First-principles data

DFT (r2SCAN) run on CaLaPd4Si4 (P4/mmm) finished: reflectance (450 nm) = 38 %, reflectance (550 nm) = 52 %, reflectance (633 nm) = 62 %, reflectance (650 nm) = 64 %
DFT (r2SCAN) run on Hf5NiSn3 (P63/mcm) finished: unscreened plasma energy of free electrons = 3.09 eV, least unscreened plasma energy over polarisations = 2.23 eV, sunlight absorbed by an opaque piece = 47 %, daylight through a 10 nm film = 26 %, mean interband ε2 from 800 to 2500 nm = 30
DFT (r2SCAN) run on FeRu5V4 (P4/mmm) finished: field gradient Vzz (Fe) = 0.37 ×10²¹ V/m², field gradient's asymmetry (Fe) = 0.00
DFT (r2SCAN) run on IrSiZr (Pnma) finished: elastic constant (C11) = 350 GPa, elastic constant (C12) = 142 GPa, elastic constant (C13) = 139 GPa, elastic constant (C22) = 336 GPa, elastic constant (C23) = 158 GPa, elastic constant (C33) = 379 GPa